Simulation summary

r2SCAN+rVV10 run on tetragonal SnMnNa₂Se₄ (space group P-4), neutral Na-site vacancy (VNa) (site 1 of 2), 32-atom cell finished: net spin moment of the cell = 1 μB, largest spin moment on one atom = 4.443 μB
r2SCAN+D3(BJ) run on 1T-HfTe2 (space group P-3m1), Sc substituting for Hf, 1 in 9 finished: lattice constant a = 3.975 Å, lattice constant c = 6.700 Å, mean distance from the doped site to its 6 nearest neighbours = 2.904 Å, change in volume per atom = -0.246 %
r2SCAN meta-GGA run on orthorhombic NiPdGeSi (space group Pmc2₁), (010) facet, 5.9 Å film finished: work function = 4.27 eV
MACE-MPA-0 (machine-learned potential) run on orthorhombic Sc₂S₂Se (space group Immm), (100) facet, 14.9 Å film finished: surface energy = 0.93 J/m²
MS-PBEl run on cubic Ga₃RuSc (space group Pm-3m), Cd-for-Ga substitution (CdGa) (14-fold site), 1 in 18 finished: density of states within about 0.4 eV of the Fermi level = 0.368 states/eV per atom
SOGGA run on CuAgSn8 (space group C222) finished: density of states within about 0.4 eV of the Fermi level = 0.433 states/eV per atom, energy of mixing from AgSn4 and CuSn4 in the Ccce structure = 0.160 meV/atom
AM05 run on CaGe2, (11-20) film, about 10 Å thick, with Ba for the outermost Ca finished: work function = 1.85 eV
r2SCAN+SOC run on hexagonal Au₂Sb (space group P6₃/mmc), (11-20) facet, 8.3 Å film (remark: doubtful: it includes the strain energy of another functional's geometry) finished: surface energy = 0.81 J/m²
DFT (PBEsol) run on tetragonal NiPdPtCo (space group I-4m2), neutral C interstitial defect (Cᵢ), 32-atom cell finished: density of states within about 0.4 eV of the Fermi level = 1.254 states/eV per atom, spin polarisation near the Fermi level = -47.47 %, largest spin moment on one atom = 1.958 μB
BEEF-vdW run on Hf3SSe2Te3 (space group R3), sheet, 2 layers finished: density of states within about 0.2 eV of the Fermi level = 0.181 states/eV per atom
HSEsol run on trigonal VNb₂CN₂ (space group P3m1) finished: density of states within about 0.4 eV of the Fermi level = 0.310 states/eV per atom
MACE-MPA-0 (machine-learned potential) run on HfFe5 (space group F-43m), neutral Hf vacancy, 24-atom cell, Fe-rich finished: formation energy = 3.76 eV
rev-vdW-DF2 run on monoclinic PtSn₂S₆ (space group C2/m) finished: formation energy = -0.52 eV per atom
DFT (PBEsol) run on tetragonal Ga₆Ag₂Pt₇PdLa₄ (space group I-42m) finished: volume = 19.3 Å³ per atom
DFT (PBEsol) run on tetragonal ordered VMo₀.₅W₀.₅Pd₄ (space group I4/mmm) finished: formation energy = -0.19 eV per atom
r2SCAN+rVV10 run on Hf4CuGaC2 (space group P-6m2) finished: density of states within about 0.4 eV of the Fermi level = 0.450 states/eV per atom
r2SCAN meta-GGA run on tetragonal RhYBC (space group P4/nmm) finished: density of states within about 0.4 eV of the Fermi level = 0.422 states/eV per atom
PET-MAD-S 1.6+D3(BJ) (machine-learned potential) run on monoclinic ordered Al₀.₂₅In₀.₅Ga₀.₂₅Se₀.₅S₀.₅ (space group Cm) (remark: doubtful: the cell and its end members may not have kept one structure) finished: energy of mixing from In3GaSe2S2 and Al3GaSe2S2 in the Cm structure = -4.369 meV/atom
HISS run on hexagonal CoRu₂Mo (space group P-6m2) (remark: doubtful: the run may have ended in a false, metastable or unconverged electronic or spin state) finished: magnetic moment = 0.85 μB per atom
r2SCAN meta-GGA run on B2 MnPd (space group Pm-3m), In substituting for Pd, 1 in 16 (remark: not the ground state; doubtful) finished: substitution energy = 1.05 eV
r2SCAN meta-GGA run on TaNbC2 (space group R3m), (11-20) surface, 6.2 Å film finished: work function = 3.87 eV
rev-vdW-DF2 run on monoclinic ordered BiSe₀.₇₅S₁.₂₅ (space group Cm) finished: hole mass (harmonic mean over directions) = 0.292 m_e, energy of mixing from BiSe2 and BiS2 in the C2/m structure = 10.06 meV/atom
DFT (PBEsol) run on Pt2CuZn (space group R-3m), (11-20) surface, 4.1 Å film finished: surface energy = 2.01 J/m²
PET-OMat-S+D3(BJ) (machine-learned potential) run on trigonal Sn₂Hf₃S₂Se₈ (space group P-3m1), neutral Se-site vacancy (VSe) (site 4 of 4), 45-atom cell, from the pure elements finished: formation energy = 3.33 eV